rev-vdW-DF2 gives 4-methylamino-3-penten-2-one adsorbed on bare Cu(111) (coverage 1.14 per nm², intact) (remark: the same calculation in r2SCAN+rVV10 missed its lab check) an E_ads (negative for stable adsorption) of -0.88 eV.

rev-vdW-DF2 predicts that HI* on Mo(111) (remark: this method missed its lab check) has an adsorption energy (negative values indicate binding) of -0.80 eV.

r2SCAN+rVV10 predicts that adsorbed COS on clean anatase-TiO₂(101) (coverage 0.86 per nm², intact) (remark: not checked against measurements) has an E_ads (negative for stable adsorption) of -0.50 eV.

rev-vdW-DF2 gives the Si₂H₆ adsorbate on a Ni/Si-terminated NiSi(010) slab (bulk axes b < a < c) (remark: this method missed its lab check) an adsorption energy (negative values indicate binding) of -0.95 eV and a formation energy referenced to gas-phase SiH₄ and H₂ of -0.84 eV.

r2SCAN+rVV10//rev-vdW-DF2 predicts that RuO₃ adsorbed on Ru(0001) with an Si precoverage of 15.7 nm⁻² (1.02 nm² cell) (remark: the same calculation in rev-vdW-DF2 missed its lab check on clean surfaces; the surface itself rearranges; an adsorbed state may be short-lived; the layer is metastable) has an adsorption energy (negative values indicate binding) of -7.34 eV and an adsorption energy penalty vs. the clean surface (positive = weaker binding) of -1.75 eV.

RPBE-D3//r2SCAN+rVV10 gives atomic S adsorbed on bare Si(100), with buckled dimers (p(2×2)) (coverage 0.85 per nm²) (remark: the same calculation in r2SCAN+rVV10 missed its lab check) an E_ads (negative for stable adsorption) of -4.55 eV.

rev-vdW-DF2//r2SCAN+rVV10 gives PCl₃ adsorbed on the fluorinated α-Al₂O₃(0001) surface with a bridging F density of 15.3 nm⁻² (coverage 0.73 per nm², intact) (remark: not checked against measurements) an E_ads (negative for stable adsorption) of -0.27 eV.

HSE06-D3//r2SCAN+rVV10 gives BF₃ on the (0001) face of hydroxylated hexagonal La₂O₃ with 10.0 OH/nm² (coverage 0.83 per nm², intact) (remark: not checked against measurements; one of several forms of this termination; the surface is metastable, as it has a lower form) an E_ads (negative for stable adsorption) of -2.44 eV.

ωB97M-V//r2SCAN+rVV10 predicts that atomic O adsorbed on bare bixbyite Y2O3(111) (coverage 0.52 per nm²) (remark: not checked against measurements) has an E_ads (negative for stable adsorption) of -2.83 eV and an adsorption energy with respect to 1/2 O₂(g) of -0.16 eV.

r2SCAN+rVV10 predicts that Ge₂H₆ adsorbed on hydroxylated α-cristobalite SiO₂(101) with 4.9 single Si–OH groups per nm² (coverage 0.61 per nm², intact) (remark: this method missed its lab check) has an E_ads (negative for stable adsorption) of -0.36 eV.

HSE06-D3//r2SCAN+rVV10 gives SiH2(NHtBu)2 adsorbed on hydroxylated monoclinic HfO2(-111), with 2.3 terminal OH, 2.3 bridging OH and 2.3 H2O per nm² (coverage 0.76 per nm², intact) (remark: not checked against measurements) an E_ads (negative for stable adsorption) of -1.37 eV.

rev-vdW-DF2 gives CO adsorbed on Ir(111) precovered with 3.9 CO per nm² (1.03 nm² cell) (remark: this method missed its lab check on clean surfaces) an adsorption energy (negative values indicate binding) of -1.93 eV and an adsorption energy penalty vs. the clean surface (positive = weaker binding) of 0.25 eV.

RPBE//rev-vdW-DF2 predicts that O₂ adsorbed on the Si-terminated (101̄1) surface of hexagonal MoSi₂ (remark: the same calculation in rev-vdW-DF2 missed its lab check) has an adsorption energy (negative values indicate binding) of -2.22 eV and a formation energy referenced to gas-phase H₂O and H₂ of 2.51 eV.

RPA@PBEsol//r2SCAN+rVV10 gives AlCl₃/diamond(100)-2×1 (bare, symmetric dimers) (coverage 0.99 per nm², intact) (remark: not checked against measurements; partly dissociated, with a bond stretched by over 18%; counts from the monomer, though the vapour can be largely dimers) an E_ads (negative for stable adsorption) of -1.89 eV.

HSE06-D3//r2SCAN+rVV10 predicts that CHF₃ adsorbed on the amorphous InGaZnO₄ surface carrying 6.9 OH per square nanometre (coverage 0.86 per nm², intact) (remark: not checked against measurements; one small patch, and a learned potential made the glass; the surface is metastable, as it has a lower form) has an E_ads (negative for stable adsorption) of -0.41 eV.

r2SCAN+rVV10 gives SiH₂Cl₂ on clean Ge(100)-p(2×2) with buckled dimers (coverage 0.78 per nm², intact) (remark: this method missed its lab check; at best metastable, as a reacted form is lower in r2SCAN+rVV10) an E_ads (negative for stable adsorption) of -0.44 eV.

rev-vdW-DF2 predicts that CuI/θ-CuAl₂(001) (Al-terminated) (remark: this method missed its lab check) has an adsorption energy (negative values indicate binding) of -3.19 eV and a formation energy referenced to solid Cu and gas-phase HI and H₂ of -1.53 eV.

r2SCAN+rVV10 gives SiMe3(NMe2) adsorbed on bare InP(110) (coverage 0.68 per nm², intact) (remark: this method missed its lab check) an E_ads (negative for stable adsorption) of -1.17 eV.

HSE06-D3//r2SCAN+rVV10 predicts that SiH₄ on clean Si₀.₅Ge₀.₅(100), p(2×2) reconstruction with asymmetric (buckled) dimers (coverage 0.82 per nm², intact) (remark: the same calculation in r2SCAN+rVV10 missed its lab check; one random arrangement of the alloy) has an E_ads (negative for stable adsorption) of -0.56 eV.

HSE06-D3//r2SCAN+rVV10 predicts that H₂O on hydroxylated β-Ga₂O₃(010) with 5.8 nm⁻² terminal and 5.8 nm⁻² bridging OH (coverage 0.73 per nm², intact) (remark: not checked against measurements) has an E_ads (negative for stable adsorption) of -0.81 eV.

r2SCAN+rVV10//rev-vdW-DF2 predicts that TiCl3 adsorbed on Si/Ti-terminated C54-TiSi2(131) (axes a < b < c) (remark: the same calculation in rev-vdW-DF2 missed its lab check) has an adsorption energy (negative values indicate binding) of -4.48 eV and a formation energy referenced to solid Ti and gas-phase HCl and H₂ of -7.52 eV.

ωB97M-V//r2SCAN+rVV10 predicts that SF6 adsorbed on β-Si3N4(0001) with 6.0 F and 6.0 NH per nm² (coverage 0.67 per nm², intact) (remark: not checked against measurements) has an E_ads (negative for stable adsorption) of -0.30 eV.

r2SCAN+rVV10 gives AlCl₃ adsorbed on hydroxylated wurtzite ZnO(0001) with 5.6 bridging OH per nm² (coverage 0.92 per nm², intact) (remark: not checked against measurements; partly dissociated, with a bond stretched by over 18%; the slab has an unscreened polarization field; counts from the monomer, though the vapour can be largely dimers; at best metastable, as a reacted form is lower in r2SCAN+rVV10; a bond of the surface opens) an E_ads (negative for stable adsorption) of -3.95 eV.

RPBE//rev-vdW-DF2 gives AlH₂F on the Al-terminated (110) surface of Al₃Ta (remark: the same calculation in rev-vdW-DF2 missed its lab check) an adsorption energy (negative values indicate binding) of -1.58 eV and a formation energy referenced to solid Al and gas-phase HF and H₂ of -1.99 eV.

r2SCAN+rVV10 gives atomic Cl adsorbed on TiN(111), with a full layer of O in the places of the next N, and H on one O in three (coverage 1.08 per nm²) (remark: not checked against measurements; an idealized termination; a bond of the surface opens) an E_ads (negative for stable adsorption) of -2.82 eV and an adsorption energy with respect to 1/2 Cl₂(g) of -1.52 eV.

ωB97M-V//r2SCAN+rVV10 gives HexSH adsorbed on hydroxylated monoclinic ZrO2(-111), with 4.5 bridging OH per nm² (coverage 0.75 per nm², intact) (remark: not checked against measurements; at best metastable, as a reacted form is lower in r2SCAN+rVV10) an E_ads (negative for stable adsorption) of -1.31 eV.

rev-vdW-DF2 gives methanol vapor adsorbed on unpassivated Al(111) (coverage 0.91 per nm², intact) (remark: the same calculation in r2SCAN+rVV10 missed its lab check) an E_ads (negative for stable adsorption) of -0.52 eV.

r2SCAN+rVV10//rev-vdW-DF2 predicts that SiH₄ adsorbed at the Si-terminated (011) face of MnP-structured RhSi, with axes b < a < c (remark: the same calculation in rev-vdW-DF2 missed its lab check) has an adsorption energy (negative values indicate binding) of -0.51 eV.

rev-vdW-DF2 gives O2 adsorbed on bare Ni(111) (coverage 1.20 per nm², intact) (remark: the same calculation in r2SCAN+rVV10 missed its lab check; at best metastable, as a reacted form is lower in r2SCAN+rVV10) an E_ads (negative for stable adsorption) of -1.67 eV.

vdW-DF2 gives CO₂/NiAl(110), clean surface (coverage 1.08 per nm², intact) (remark: the same calculation in r2SCAN+rVV10 missed its lab check; at best metastable, as a reacted form is lower in r2SCAN+rVV10) an E_ads (negative for stable adsorption) of -0.30 eV.